## In₃Al₂P₅ (C2/m)
PET-OMat-S (machine-learned potential) results
remark: without LO-TO splitting
highest phonon wavenumber at q = 0 (without LO–TO splitting): 261 cm^-1

## Mn₅Si₂Al (I4/mmm)
MACE-MPA-0 (machine-learned potential) results
elastic modulus C44: 114.3 GPa
polycrystalline Poisson's ratio ν (Hill average): 0.278
polycrystalline P-wave velocity: 6.067 km s⁻¹
shear sound speed (polycrystalline): 3.365 km s⁻¹
Debye temperature derived from elastic moduli: 497.2 K

## LaLuO₃ (Imma)
HSE results
effective mass of electrons: 0.76 m₀

## FeRuPt₄Ni₄ (P4mm)
WC results
magnetic moment: 0.62 μB per atom

## CrSn₂ (P6₂22)
r2SCAN+SOC results
magnetic moment: 1.04 μB per atom

## NbPt₆Sn (P4/mmm)
HSE results
wavenumber of the lowest-lying optical phonon at the Brillouin zone centre (negative if imaginary): 63.49 cm^-1

## PdGe₄ (P3₁21)
PET-OMat-S (machine-learned potential) results
Hill-averaged shear modulus G_H: 20.43 GPa
Young's modulus (Voigt–Reuss–Hill average): 56.34 GPa
elastic modulus C11: 103.5 GPa
elastic modulus C12: 74.73 GPa
elastic modulus C13: 56.73 GPa
elastic modulus C33: 114.4 GPa

## YFeB (P4/nmm)
LDA results
DOS within ~0.2 eV of E_F: 1.104 states/eV per atom
maximum spin magnetic moment on a single atom: 0.000 μ_B

## Zn₅HgSe₃Te₃ (P3m1), +6.75% shear strain between [11-20] and [1-100]
B3LYP results
calculated bandgap energy: 1.26 eV

## Au₂ZnIn₃ (Pn3̄m)
optPBE-vdW results
incompressibility: 48 GPa

## Mg₃La₄Ag (P4/mmm)
PET-MAD-S 1.6 (machine-learned potential) results
wavenumber of the lowest-lying optical phonon at the Brillouin zone centre (negative if imaginary): 42.07 cm^-1

## C₂H₆Cd (P2₁/c)
LDA results
calculated lowest direct band-gap energy E_dir: 3.891 eV

## Fe2CoNi (I4/mmm)
LDA+SOC results
DOS within ~0.2 eV of E_F: 1.523 states/eV per atom
maximum spin magnetic moment on a single atom: 2.142 μ_B
largest absolute orbital contribution to an atom's magnetic moment: 0.049 μ_B

## LuTaO₄ (Cmc2₁), +1% uniaxial strain along [001]
r²SCAN results
reciprocal of the direction-averaged inverse hole effective mass: 1.884 m₀
ΔE vs. the undeformed cell: 0.761 meV atom⁻¹
stress along the uniaxial loading direction (positive for tension): 2.266 GPa

## Mn₂Ge (P6₃/mmc), -1% uniaxial strain along [0001]
r²SCAN results
DOS within ~0.2 eV of E_F: 0.592 states/eV per atom
degree of spin polarisation around E_F: -10.05 %
maximum spin magnetic moment on a single atom: 2.937 μ_B

## SmAuGe (Cmc2₁), -3% biaxial strain in the (0001) plane, other dimensions held
GGA-PBEsol results
calculated bandgap energy: 0.00 eV

## Pb2HgSTeSe (Cm)
rVV10 results
calculated bandgap energy: 0.15 eV

## La₂TaNbO₈ (C2), -0.8% biaxial strain in the (100) plane
HSE results
remark: doubtful
effective mass of electrons: 1.15 m₀

## CdPb₄S₅ (I4/mmm), +2% uniaxial strain along [100], other dimensions held
r²SCAN results
effective mass of electrons: 0.26 m₀

## Sc3Sb2Te (P-3m1)
HSE results
wavenumber of the lowest-lying optical phonon at the Brillouin zone centre (negative if imaginary): 91.89 cm^-1

## alpha-B₂O₃
r²SCAN results
remark: doubtful
reciprocal of the direction-averaged inverse hole effective mass: 3.395 m₀

## HfTe₂ (P6₃mc), +1.6% biaxial strain in the (0001) plane, other dimensions held
r2SCAN+D3(BJ) results
ΔE vs. the undeformed cell: 4.236 meV atom⁻¹
half-trace of the in-plane stress tensor (compression negative): 1.440 GPa

## Sc2InGaN4 (Imm2)
HSE results
average volume per atom: 13.9 A^3/atom

## VCo₇ (P6̄m2)
WC results
remark: doubtful
magnetic moment: 0.96 μB per atom

## In₂PbFeCl₆ (R3̄), -2.4% uniaxial strain along [11-20], other dimensions held
AM05 results
DOS within ~0.2 eV of E_F: 0.744 states/eV per atom
degree of spin polarisation around E_F: -100 %
maximum spin magnetic moment on a single atom: 3.445 μ_B

## NaCd2InS4 (Cm)
GGA-PBEsol results
effective mass of electrons: 0.17 m₀

## Ta₁₁Cr (Cmmm), +1.6% biaxial strain in the (100) plane
GGA-PBEsol results
DOS within ~0.4 eV of E_F: 1.257 states/eV per atom
ΔE vs. the undeformed cell: 7.479 meV atom⁻¹
half-trace of the in-plane stress tensor (compression negative): 4.149 GPa

## Ta8SeS3 (I4mm)
LDA results
calculated bandgap energy: 0.00 eV

## BaMgAl₃ (I4̄m2)
LDA results
formation enthalpy: -0.23 eV/atom

## PbFe₂ZrO₆ (R32)
HSE results
calculated bandgap energy: 1.89 eV

## Ti4VAl3 (I4/mmm), on the lattice of Ti4VGa3
GGA-PBEsol results
incompressibility: 146 GPa

## Cd₂Mg₃Te₅ (I4̄m2)
GGA-PBEsol results
calculated bandgap energy: 1.57 eV